With PBEsol, we obtain for Sr2AlNbO6 (strontium aluminum niobate) [#12] (on the lattice of Sr2TiNbO6) a B_0 of 141 GPa.